{"formula": "orthorhombic bismuth metasilicate", "sg": "Cmc21", "xc": "hybrid DFT (HSE06)", "ΔHf [eV/atom]": -1.88}
{"formula": "Ba5SnS6", "sg": "C2/m", "case": "(010) surface, 19.9 Å film", "xc": "SCAN+rVV10", "E_vac − E_VBM [eV]": 3.22}
{"formula": "Al3InP3Sb", "sg": "R3m", "case": "neutral In vacancy (V_In), 32-atom supercell, referenced to the pure elements", "xc": "vdW-DF2", "remark": "doubtful: it includes the strain energy of another functional's geometry", "ΔEf [eV]": 2.15}
{"formula": "FePtRh2", "sg": "P4/mmm", "case": "neutral Rh-on-Pt antisite (Rh_Pt), 32-atom supercell, referenced to the pure elements", "xc": "DFT (r2SCAN)", "ΔEf [eV]": 0.43}
{"formula": "SrRh6Sn3As", "sg": "P-6m2", "case": "neutral Rh vacancy (11-fold site), 33-atom cell, from the pure elements", "xc": "hybrid DFT (HSE06)", "remark": "doubtful: it includes the strain energy of another functional's geometry", "ΔEf [eV]": 1.81}
{"formula": "Pt7In", "sg": "Fm-3m", "case": "Ge substituting for In, 1 in 4", "xc": "OFR2", "density of states N(E) averaged over approximately EF ± 0.4 eV [states/eV per atom]": 1.023}
{"formula": "rock salt cadmium sulphide", "case": "substitutional Gd impurity at the Cd site (Gd_Cd), substituted fraction x = 1/16", "xc": "DFT-PBEsol", "remark": "doubtful", "substitution energy E_sub [eV]": -3.69}
{"formula": "A15 SnTa3", "case": "substitutional Sb impurity at the Ta site (Sb_Ta), substituted fraction x = 1/24", "xc": "optB86b-vdW", "remark": "doubtful: it includes the strain energy of another functional's geometry", "substitution energy E_sub [eV]": 0.93}
{"formula": "SmRh", "sg": "Pm-3m", "xc": "OFR2", "net spin moment [μB/atom]": 2.68}
{"formula": "P2Rh2Sr", "sg": "I4/mmm", "case": "neutral Sr vacancy (V_Sr), 25-atom supercell, referenced to the pure elements", "xc": "r²SCAN-L", "remark": "doubtful: it includes the strain energy of another functional's geometry", "ΔEf [eV]": 2.35}
{"formula": "AuGeLa2", "sg": "Fm-3m", "case": "(110) surface plane, 10.5 Å thick film", "xc": "optPBE-vdW", "density of states N(E) averaged over approximately EF ± 0.2 eV [states/eV per atom]": 0.964}
{"formula": "NiPtY", "sg": "P-62m", "case": "(10-10) surface plane, 11.7 Å thick film", "xc": "hybrid DFT (HSE06)", "vacuum work function [eV]": 3.29}
{"formula": "Au4In3Sb", "sg": "I4/mmm", "xc": "HSEsol", "remark": "doubtful", "density of states N(E) averaged over approximately EF ± 0.4 eV [states/eV per atom]": 0.298}
{"formula": "Na2PtS2", "sg": "Immm", "case": "(010) surface plane, 13.2 Å thick film", "xc": "mTASK", "E_vac − E_VBM [eV]": 4.70}
{"formula": "BeCdHg2Te4", "sg": "I-4", "xc": "DFT (r2SCAN)", "volume per atom [Å³/atom]": 31.7}
{"formula": "FeMgPtRh", "sg": "F-43m", "case": "(110) surface plane, 6.4 Å thick film", "xc": "DFT-PBEsol", "net spin moment [μB/atom]": 1.00}
{"formula": "MnRhP", "sg": "Pnma", "xc": "DFT-PBEsol", "density of states N(E) averaged over approximately EF ± 0.4 eV [states/eV per atom]": 0.413, "DOS spin polarization near EF [%]": -20.14, "max. atomic spin moment ms [μ_B]": 3.012}
{"formula": "Au9Ca3Sn2", "sg": "C2/m", "case": "(001) surface plane, 13.4 Å thick film", "xc": "DFT-PBEsol", "theoretical band-gap energy [eV]": 0.00}
{"formula": "MgScCuZn", "sg": "F-43m", "case": "neutral Zn-on-Sc antisite, 32-atom cell", "xc": "SOGGA", "density of states N(E) averaged over approximately EF ± 0.4 eV [states/eV per atom]": 0.539}
{"formula": "Rb2PdAgF6", "sg": "I4/mmm", "case": "neutral F vacancy (site 1 of 2), 30-atom cell", "xc": "WC", "density of states N(E) averaged over approximately EF ± 0.4 eV [states/eV per atom]": 0.234}
{"formula": "GeRu3Si2", "sg": "P4/mmm", "xc": "PET-MAD-S 1.6 (machine-learned potential)", "lowest optical-branch frequency at the BZ center (negative for an imaginary mode) [cm⁻¹]": 88.84}
{"formula": "Ca3LaPd4", "sg": "P4/mmm", "case": "substitutional Y impurity at the Ca site (Y_Ca) (next to 6 Ca and 8 Pd), substituted fraction x = 1/12", "xc": "HSEsol", "density of states N(E) averaged over approximately EF ± 0.4 eV [states/eV per atom]": 0.317}
{"formula": "S5SeSn4Te2", "sg": "Pm", "case": "substitutional Cl impurity at the S site (Cl_S) (site 5 of 5), substituted fraction x = 1/10", "xc": "vdW-DF2", "density of states N(E) averaged over approximately EF ± 0.4 eV [states/eV per atom]": 0.280}
{"formula": "GaIr3La2", "sg": "R-3m", "case": "neutral Ga-on-Ir antisite (Ga_Ir), 24-atom supercell, referenced to the pure elements", "xc": "PET-OMAD-S (machine-learned potential)", "ΔEf [eV]": -0.04}